Simulation summary

We ran DFT-PBE on C_N (site 5 of 6) in AlGa₂N₃ in P3m1 (16.7% C) and found that its length of lattice vector a is 3.183 Å, its length of lattice vector c is 15.82 Å, its average nearest-neighbor distance at the 4-coordinate dopant site is 2.023 Å and its volume change per atom is 1.593 %.
When Nb_Ti (6-fold site) in bismuth sodium titanate in R3 (12.5% Nb) is calculated with DFT-PBEsol, the length of lattice vector a is 5.466 Å, the length of lattice vector c is 13.55 Å, the average nearest-neighbor distance at the 6-coordinate dopant site is 1.985 Å and the volume change per atom is 0.592 %.
When the (112̄0) cesium hexafluoroniobate surface in R3̄ (4.0 Å film) is calculated with rSCAN, the EA is 3.73 eV.
We ran HSE06@PBE on a nanosheet of B₄N₃P in R3̄m (2 layers) and found that its theoretical direct gap Eg,dir is 4.380 eV.
When a nanosheet of beta-zirconium nitride chloride (2 layers) is calculated with r²SCAN+D3(BJ), the EA is 4.72 eV.
When O₇Sc₂SiTi in Cm is calculated with revTPSS (remark: doubtful: it includes the strain energy of another functional's geometry), the formation energy referenced to the C2/m phases of Sc₂Si₂O₇ and Sc₂Ti₂O₇ is 9.816 meV per atom.
We ran DFT-PBE on the (111) alpha′-Ag₃In surface (4.8 Å film) (remark: doubtful) and found that its DOS within ~0.2 eV of EF is 0.179 states/eV per atom.
When the (110) surface of Ir4ZnAlB4 in C2/m (8.5 Å film) is calculated with PET-OMat-S (machine-learned potential), the surface energy is 1.81 J m⁻².